We ran RPBE//r²SCAN+rVV10 on the etch step (*Si)2(*SiH)SiH + HCl(g) → (*Si)2(*SiH)SiCl + H2(g) (HCl replacing H) on Si(100) 2×1 with both atoms of every dimer bearing one H (in-plane supercell area: 1.18 nm2) (remark: r2SCAN+rVV10 missed its lab check on barriers) and found that its activation barrier (from the adsorbed state) is 1.41 eV, its transition-state energy (relative to the separated reactants) is 1.55 eV, its reverse barrier (from the adsorbed products) is 2.18 eV and its overall barrier (largest rise from any state to a later one, desorption included) is 1.55 eV.
When a Ta substitutional on B in boron nitride (BN) (F-43m) (charge state +2, free-carrier scattering neglected, defect concentration 1 × 10²⁰ cm⁻³) is calculated with PBEsol (partly with r²SCAN force constants) + T-matrix and Boltzmann transport (remark: the same calculation in r2SCAN missed its lab check on dopants that give free carriers; the defect's scattering is probably a little low; from a small supercell, whose images affect the defect strongly), the lattice thermal conductivity at 300 K (free paths limited by boundaries to 20 nm) is 55.1 W/(m K), the lattice thermal conductivity at 300 K (free paths limited by boundaries to 100 nm) is 126 W/(m K) and the lattice thermal conductivity at 300 K (free paths limited by boundaries to 1000 nm) is 195 W/(m K).
When a Ga atom (bonded to 4 O; 3.95 Å from the defect) at an O vacancy holding two H (charge 0; as two H on metals; the missing O was bonded to 1 Ga and 2 Zn; nearest metals Zn at 1.5 Å, Zn at 2.7 Å, Zn at 2.8 Å, Zn at 3.5 Å and Ga at 3.5 Å) in amorphous InGaZnO4 is calculated with r2SCAN (remark: not checked against measurements; a learned potential made the glass; the structure isn't a minimum in HSE06; includes a lasting rearrangement of the glass; with the core hole its sign may differ), the initial-state Ga 1s binding-energy shift (relative to its element's mean in the defect-free film) is -0.31 eV and the initial-state Ga 1s binding-energy shift (relative to the same atom without the defect) is -0.28 eV.
We ran r²SCAN-D4//ωB97X-D3(BJ) on the gas-phase dissociative ionization e⁻ + SiH3(NMe2) → SiH3⁺ + NMe2 + 2 e⁻ (remark: not checked against measurements) and found that its thermochemical threshold energy at 0 K is 11.78 eV.
When polar orthorhombic (Pca21) HfO2 with Lu on 3.12% of the cation sites and Ta on 3.12% of the cation sites (stress-free, one quasi-random Hf30LuTaO64 cell) is calculated with HSE06, the mean static permittivity (at fixed strain) is 21.1, the static permittivity along the long axis a (at fixed strain) is 18.6, the static permittivity along b (at fixed strain) is 22.9 and the static permittivity along the polar axis c (at fixed strain) is 21.7.
When the recoil ejection of MgF from the surface of fluorinated MgO(111), with 13.1 bridging F per nm² (kick along the outward normal to the group MgF as a whole with ligands that it shared with its neighbours, which has 3 Mg-O, 2 Mg-F and 2 F-Mg bonds to the surface and whose Mg lies 0.96 Å below the highest atom, 0.91 nm² cell at 0 K, one trajectory after a recoil of 14.01 eV) is calculated with r²SCAN molecular dynamics, the rise of the MgF (at 56 fs) is 3.51 Å, the rise of the MgF (at 68.31 fs) is 4.06 Å, the rise of the MgF (at 80.33 fs) is 4.52 Å, the rise of the MgF (at 95.18 fs) is 5.01 Å and the rise of the MgF (at 113.89 fs) is 5.52 Å.
We ran ωB97M-V//ωB97X-D3(BJ) on the gas-phase dissociation GaH(NMe2)2⁺ → Ga(NMe2)2⁺ + H (remark: not checked against measurements) and found that its dissociation energy at 0 K is 2.23 eV.
When a Si dangling bond (backed by three Si, a model of the Pb1 centre) near the interface of interface model 2 of SiO2 on Si(001) (d = 1.1 Å into Si from interface 2, ε_F at E_V of Si, vs. H2 molecules) is calculated with HSE06 (remark: one site in one model; not checked against measurements), the formation energy from the H-passivated site (charge +1) is 0.98 eV, the formation energy from the H-passivated site (charge 0) is 1.04 eV and the formation energy from the H-passivated site (charge -1) is 2.16 eV.
When Si substituting for Mo at the coincidence interface of tetragonal MoSi2(110) with β-Si3N4(0001) (one antisite atom per 0.53 nm², matched at 3:1 surface cells, rotated by 29.9°, Si3N4 strained by 3.1% and 2.8%) is calculated with PBEsol (remark: the same calculation in r2SCAN missed its lab check; an idealized interface, with no sites tried inside the Si3N4; the two sides sheared, so it depends on the coverage; the fracture surfaces are metastable; includes a transfer of charge that parted faces wouldn't have), the Rice-Wang change in the work of separation per antisite atom (negative if embrittling) (antisite atom on the Si3N4 fracture surface) is 0.34 eV.
We ran r²SCAN+rVV10 on HF-covered AlN(10-10) (1.1 HF/nm², initially bare) (in-plane supercell area: 0.93 nm2) and found that its mean Bader charge before the modification (surface N bonded to 1 H of the added atoms) is -2.42 e, its mean Bader charge after the modification (surface N bonded to 1 H of the added atoms) is -2.04 e, its mean length of the intact back bonds to Al before the modification (surface N bonded to 1 H of the added atoms) is 1.804 Å and its mean length of the intact back bonds to Al after the modification (surface N bonded to 1 H of the added atoms) is 1.891 Å.
We ran RPBE ΔSCF on r²SCAN+rVV10 geometries on a C atom (bonded to 2 H and 2 C; one of 2 alike) of intact adsorbed 3-hexyne on Ru(0001), with a quarter layer of O in hcp hollows (2×2) (coverage 0.99 per nm²) (remark: not checked against measurements) and found that its core-level C 1s binding-energy shift (relative to C bonded to 2 H and 2 C in gaseous hexyne, after adding the adsorbate-free surface's work function) is -1.51 eV.
We ran r²SCAN+rVV10 on a wurtzite-phase AlN (0001) layer between two grounded N-terminated MoN (0001) contacts (single-domain film of 8 cation layers, abrupt interfaces, NiAs-type MoN coherently strained to the film) (remark: not checked against measurements; an electrode reconstructed) and found that its out-of-plane zero-field polarization of the structure in the film's middle (counted from the layered hexagonal structure) is 137.3 μC/cm², its electric displacement field in the film's middle is 139.1 μC/cm² and its out-of-plane strain in the film's middle (relative to the bulk at the same in-plane lattice) is 0.2 %.
When the prismatic stacking fault on (11-20) in BeO (P63mc) (with a shift of 1/2[1-101], repeated every 30 Å) is calculated with HSE06 on r²SCAN geometries (remark: not checked against measurements), the calculated band gap narrowing is 0.309 eV, the valence band edge relative to the perfect crystal's is 0.040 eV, the conduction band edge relative to the perfect crystal's is -0.269 eV and the calculated band gap without the fault is 9.564 eV.
We ran r²SCAN+rVV10 on polar orthorhombic (Pca21) HfO2 with Sc on 12.5% of the cation sites and compensating vacancies on 3.12% of the O sites ((001) film at -2% biaxial strain, one quasi-random Hf28Sc4O62 cell, single domain, axis 1 the long one and 3 along the polarization as counted from fluorite) (remark: not checked against measurements) and found that its elastic constant C44 is 86 GPa, its elastic constant C55 is 84 GPa and its elastic constant C66 is 127 GPa.
We ran RPBE//rev-vdW-DF2 on the elementary step WOF4* + Si* → WOF3* + SiF* on W(110) and found that its activation barrier from the separately adsorbed reactants is 0.53 eV.
When an ordered monolayer of the alcohol C12H26O (R-OH → RO* + H*, R = dodecyl, H* on a surface anion) on clean monoclinic HfO2(001) (3.79 molecules per square nanometre, with 1 in the computational cell) is calculated with rev-vdW-DF2, the number of gauche bonds in the tails is 0 per cell, the mean number of bonds to the surface is 2 per molecule and the mean bond length from the molecule's O to the surface's Hf is 2.14 Å.
We ran ωB97X-D3(BJ) on gaseous OAc (name: the neutral radical of the acetato ligand) and found that its Hirshfeld charge on the CH3 group is 0.13 e, its Hirshfeld charge on the C atom that bears no H is 0.19 e, its Hirshfeld charge on each O atom is -0.16 e, its Hirshfeld spin population on the CH3 group is 0.01, its Hirshfeld spin population on the C atom that bears no H is 0.02 and its Hirshfeld spin population on each O atom is 0.48.
We ran r²SCAN+rVV10 on the reaction Zr(TMEDA)* + 4 F* → ZrF4(TMEDA)(g) (TMEDA = tetramethylethylenediamine) at the added Zr atom (originally bonded to 6 F) on (100) surface of β-ZrF4 with one ZrF4 unit added (in-plane supercell area: 1.54 nm2) (remark: not checked against measurements) and found that its desorption energy of the etch product is 2.88 eV.
We ran r²SCAN ΔSCF on r²SCAN+rVV10 geometries on a C atom (in C7H18NSi, which has no bond to the surface; bonded to 2 H and 2 C; one of 2 alike) of reacted trimethyl(pyrrolidino)silane (turned into C7H18NSi (with H from the slab, with no bond to the surface)) on TiN(111), with a full layer of O in the places of the next N, and H on one O in three (coverage 1.08 per nm²) (remark: its lab check passed, but had no case like this; an idealized termination; other products may be lower; the hole is probably overscreened in this small cell; a charge-transfer final state, so the main line may lie higher) and found that its core-level C 1s binding energy (from the Fermi level, calibrated to one measured line) is 286.63 eV.
When the CH3CH2SH + cyclo-(OSiH2OSiH2OSiH2) → CH3CH2SSiH2OSiH2OSiH2OH transition state (gas phase) (singlet path; second reactant: a molecular model of a siloxane ring of three Si; surface modeled: silica) is calculated with ωB97X-D3(BJ), the magnitude of the imaginary frequency is 421 cm-1 and the total Hirshfeld charge on the first reactant's atoms is 0.00 e.
We ran r2SCAN on a pair made of a lattice vacancy and a Pt substitutional in fcc copper (in the lowest-energy configuration along its migration path) (remark: the same calculation in PBEsol missed its lab check) and found that its relaxation volume is 0.5 Å³.
When Hf-substituted anatase TiO2 (2 Hf on Ti sites per 8 formula units) (SQS, no configurational averaging, zero stress, space group: C2/m, axes: ideal anatase cell, a ≤ b) is calculated with PBEsol on r²SCAN+rVV10 geometries (remark: this method missed its lab check; functionals give different space groups), the optical permittivity along a is 6.17, the optical permittivity along b is 6.05 and the optical permittivity along c is 5.57.
When epitaxial Cu strained to the in-plane lattice of Ag(111) is calculated with PBEsol (remark: the same calculation in r2SCAN+rVV10 missed its lab check on wetting), the energy per atom to add monolayer 1 from the unstrained bulk metal (negative if it wets) is 0.54 eV, the energy per atom to add monolayer 2 from the unstrained bulk metal is 0.21 eV, the energy per atom to add monolayer 3 from the unstrained bulk metal is 0.21 eV, the change in surface energy from the first monolayer, against the bulk metal is 1.22 J/m², the binding energy per atom of the first monolayer against free atoms (positive if bound) is 3.54 eV and the energy per atom to bury the first monolayer under the substrate's top layer is -0.27 eV.
We ran r2SCAN on antipolar orthorhombic (Pbca) Hf0.5Zr0.5O2 with Ga on 3.12% of the cation sites, Sc on 3.12% of the cation sites and compensating vacancies on 1.56% of the O sites (stress-free, one quasi-random Hf15Zr15GaScO63 cell) (remark: not checked against measurements) and found that its shortest edge of the pseudocubic cell is 5.023 Å, its middle edge of the pseudocubic cell is 5.082 Å and its longest edge of the pseudocubic cell is 5.236 Å.